DFT results

- (101) surface of α-cristobalite SiO₂ with 4.9 NH₂ groups per nm², band of the rock of CH3 bonded to C (mixed with the rock of CH2 bonded to C and N; the 3rd highest in wavenumber of 3 such; 2 modes per cell) at the reacting site after the step N-H* + Hf(NEtMe)4 → N-Hf(NEtMe)3* + HNEtMe, 1.6 nm² cell: r2SCAN+rVV10 (remark: such values missed their lab check in r2SCAN+rVV10; one of several forms of this termination; the product may have lower forms) lowest harmonic frequency in the band 786 cm-1, harmonic wave number of the uppermost mode in the band 796 cm-1, harmonic wavenumber for polarization perpendicular to the surface 787 cm-1, ω_harm (E ∥ surface) 794 cm-1